EV93 gives neutral antisite Ti on the Hf sublattice (site 2 of 3) in trigonal Hf₃TiSSe₇ in P3m1, no. 156 (36-atom cell) a calculated gap between filled and empty levels of 0.158 eV.

HSE predicts that a Zr substitutional on Ti in inverse perovskite Ti₃InN (16.7% Zr) has a calculated gap between filled and empty levels of 0.000 eV.

GGA-PBEsol predicts that Br substituting for Se (site 2 of 3) in WMo3Se3Te5 in P3m1 (1 in 9) has a calculated gap between filled and empty levels of 0.000 eV.

DD-RSH-CAM predicts that a Cd substitutional on Al (site 1 of 2) in monoclinic strontium dialuminate (SrAl₄O₇) in C2/c, no. 15 (1 in 16) has a calculated gap between filled and empty levels of 5.694 eV, a net spin moment of the cell of 1 μB and a largest spin moment on one atom of 0.722 μB.

ωB97X predicts that a Bi substitutional on Te in orthorhombic Rb₂Cu₂HfTe₄ in C222, no. 21 (1 in 16) has a calculated gap between filled and empty levels of 5.000 eV, a net spin moment of the cell of 1 μB and a largest spin moment on one atom of 0.323 μB.

r²SCAN+rVV10 gives triclinic W₂O₃I₄ in P-1, no. 2 a calculated gap between filled and empty levels of 0.000 eV.

revPBE0 gives a Pb substitutional on Sn in kesterite BeCu₂SnSe₄ (1 in 4) a calculated gap between filled and empty levels of 1.200 eV.

optB88-vdW gives a neutral vacant Sn site (site 1 of 4) in monoclinic SnSi₂ in Pm, no. 6 (24-atom cell) a calculated gap between filled and empty levels of 0.000 eV.